DFT results

| Crystal | Symmetry | Case | Method | Result |
|---|---|---|---|---|
| LiCa2BiO | P4/mmm | (101) surface | r²SCAN+rVV10 | surface energy 0.85 J/m² |
| Ag2Mg2SiO5 | #11 | - | DFT-r2SCAN | volume 13.9 Å³ per atom |